Simulation summary

1. L12 AuCu3 in Pm-3m, no. 221, (110) single crystal, in-plane transport perpendicular to [001], fully diffuse surface scattering (p = 0): r²SCAN + a Boltzmann size-effect model (remark: not checked against measurements; its bulk resistivity comes from a calculation that missed its lab check) line resistivity at 295 K (5 nm CD, aspect ratio 1) 21.8 micro-ohm cm, line resistivity at 295 K (10 nm CD, aspect ratio 1) 12.4 micro-ohm cm, line resistivity at 295 K (20 nm CD, aspect ratio 1) 7.72 micro-ohm cm
2. Al in Fm-3m, (110) top surface, current in that plane and perpendicular to [1-10], single crystal with fully diffuse surfaces: r²SCAN + a Boltzmann size-effect model (remark: not checked against measurements) line resistivity at 295 K (5 nm CD, aspect ratio 1) 12.4 micro-ohm cm, line resistivity at 295 K (10 nm CD, aspect ratio 1) 7.60 micro-ohm cm, line resistivity at 295 K (20 nm CD, aspect ratio 1) 5.00 micro-ohm cm